First-principles data

## tetragonal Rb$_2$TiWN$_4$ (I$\bar{4}$)
WC results
mean atomic volume: 18 A^3/atom

## tetragonal MgLi$_2$SiSe$_4$ (I$\bar{4}$2m)
HSE06 hybrid DFT results
mean atomic volume: 23 A^3/atom